At the r2SCAN level, amorphous SiO2/largely crystalline HfO2 with an oxide layer of P (remark: a learned potential made the glass) shows a formation energy per cation from the crystalline oxide of -0.727 eV.